DFT results

- rhombohedral ordered In$_{0.5}$Al$_{0.5}$Sb (R3m, No. 160), point defect Mn$_{\mathrm{In}}$, optimal growth conditions for forming the defect: r2SCAN+rVV10 with HSE06 band edges (remark: further charges may be stable) charge-state -2 formation energy (E$_{F}$ at the VB maximum) 2.84 eV